Calculations on Al4GaInN2As4 in Cm, No. 8 with r2SCAN meta-GGA yield a mean distance from In to its 3 nearest neighbours of 2.372 Å and a mean distance from Ga to its 3 nearest neighbours of 2.175 Å.